DFT results

Compound	Case	Functional	Remark	Result
low-density amorphous InGaZnO4 (5.53 g/cm³) with an O vacancy	-	HSE06 (relaxed in HSE06)	a learned potential made the glass; not checked against measurements	standard deviation over sites of the lowest single-hop vacancy migration barrier, charge +2 0.36 eV
alpha-quartz SiO2	Ag in an interstitial position, total magnetization (μB): 0 for q = +1, 1 for q = 0	DFT-HSE06	one charge is never the lowest (negative U); such energies were too low in their lab check	Franck-Condon photoionization energy for electron release from charge 0 3.99 eV; vertical emission energy for radiative hole capture at charge state 0 3.83 eV